Simulation summary

* (100) tetragonal ZnSb2O4 surface [P42/mbc, tetragonal]: r²SCAN+rVV10 surface energy γ 0.59 J/m²
* (11-22) trigonal SrZrTeO6 surface [P312, trigonal]: DFT-r2SCAN surface energy γ 0.98 J/m²
* (10-14) rhombohedral Li3Ag2F4 surface [R-3m, rhombohedral]: DFT-r2SCAN surface energy γ 0.66 J/m²
* (310) cubic Sn3As3P surface [I213, cubic]: DFT-r2SCAN (remark: perhaps lowered by a distortion) surface energy γ 0.59 J/m²
* (10-10) hexagonal Nb5PS4 surface [P-6m2, hexagonal]: DFT-r2SCAN surface energy γ 1.51 J/m²
* (001) orthorhombic CdPt3O6 surface [Cmmm, orthorhombic]: DFT-r2SCAN (remark: may be polar) surface energy γ 1.79 J/m²
* (12-32) rhombohedral Y2O3 surface [R-3, rhombohedral]: DFT-r2SCAN surface energy γ 1.44 J/m²; vs measured: Y2O3 (cubic, Ia-3): mean surface energy 1.66 J/m² (surface enthalpy)
* (210) PtS-type PtO surface: DFT-r2SCAN surface energy γ 1.17 J/m²
* (10-11) rhombohedral Ca3Sc4O8 surface [R-3m, rhombohedral]: DFT-r2SCAN surface energy γ 1.04 J/m²
* (211) tetragonal BiSnSe2 surface [P4/mmm, tetragonal]: r²SCAN+rVV10 (remark: perhaps lowered by a distortion) surface energy γ 0.16 J/m²
* PaOs3B [Pm-3m], (111) surface: r²SCAN+rVV10 surface energy γ 2.91 J/m²
* BePO2N [P21], (10-1) surface: DFT-r2SCAN surface energy γ 0.56 J/m²